First-principles data

According to MACE-MPA-0 (machine-learned potential), Zr2CO [No. 123] has a K0 of 252 GPa.

According to PBE, Al4TeSeS2 [No. 42] (remark: doubtful: it includes the strain energy of another functional's geometry) has an E_f of -0.43 eV per atom.